Calculated properties

1. ZnWSe4 [C2/c]: rVV10 lowest zone-center optical phonon frequency (negative if imaginary) 22.43 cm-1